Simulation summary

Formula	Space group	System	Method	Remark	Specific surface energy [J m⁻²]
orthorhombic NbPS	Immm, No. 71	(001) surface plane, 6.0 Å film	optB88-vdW	doubtful: it includes the strain energy of another functional's geometry	1.58